{"formula": "Y2CF2", "sg": "No. 164", "xc": "HSE06", "computed smallest direct gap [eV]": 2.14}